DFT results

1. a shorted capacitor of polar (Pca21) Hf0.5Zr0.5O2 (001) between W(110) electrodes, 8 cation planes thick, ordered alloy, bcc W strained to fit the film, abrupt single-domain model, polarization counted from cubic fluorite, with Y in place of all the outermost cations and 1/2 O removed for each outermost cation at its top interface, polarized toward the top interface: r2SCAN+rVV10 (remark: the same calculation in HSE06 missed its lab check) electron Schottky barrier height with polarization pointing away from the interface 1.41 eV, n-type SBH (polarization into the interface) 1.01 eV, EF − EV at the interface that the polarisation points away from 3.17 eV, hole Schottky barrier height with polarization pointing toward the interface 3.57 eV